compound & system & theory & remark & result \\
\hline
SiO$_{2}$-on-Si$_{3}$N$_{4}$ structure & regular Si atom (as a self-trapping site) (charge -2; 1.0 Å into the amorphous Si3N4 from the interface; nearest its centre are Si at 0.0 Å, O at 1.6 Å and O at 1.6 Å) in a stack & PBEsol on HSE06 geometries & atoms' shifts narrowly missed their lab check; one small model of the interface; a lower structure may be missing & initial-state contribution to the defect-induced Si 2p binding-energy shift ΔE$_{B}$ of an individual atom 3.0 Å from the defect center (algebraically lower of 2 distinct shifts at that distance) -2.38 eV; initial-state Si 2p core-level shift (CLS) in binding energy due to the defect for a single atom at 3.0 Å from its centre (higher in value of 2 inequivalent sites there) -0.90 eV; defect-induced initial-state N 1s CLS of a single atom at 3.1 Å from the centre of the defect -1.04 eV; defect-induced initial-state Si 2p CLS of a single atom at 3.1 Å from the centre of the defect -1.77 eV; defect-induced initial-state O 1s CLS of a single atom at 3.3 Å from the centre of the defect -0.94 eV; defect-induced initial-state O 1s CLS of a single atom at 3.4 Å from the centre of the defect -1.11 eV \\
Si3N4 on Si(001) & interstitial H (charge -1; 0.8 Å into the Si from the interface; nearest its centre are H at 0.0 Å, Si at 1.5 Å and N at 2.5 Å) in a stack & PBEsol on HSE06 geometries & atoms' shifts narrowly missed their lab check; one small model of the interface & defect-induced initial-state Si 2p CLS of a single atom at 1.5 Å from the centre of the defect -1.16 eV; initial-state contribution to the defect-induced N 1s binding-energy shift ΔE$_{B}$ of an individual atom 2.5 Å from the defect center (algebraically lower of 2 distinct shifts at that distance) -2.04 eV; initial-state N 1s core-level shift (CLS) in binding energy due to the defect for a single atom at 2.5 Å from its centre (higher in value of 2 inequivalent sites there) -0.71 eV; mean initial-state Si 2p core-level shift (CLS) in binding energy due to the defect for 2 atoms at 2.6 Å from its centre -0.23 eV; defect-induced initial-state N 1s CLS of a single atom at 2.6 Å from the centre of the defect 0.15 eV; defect-induced initial-state Si 2p CLS of a single atom at 2.7 Å from the centre of the defect -0.81 eV \\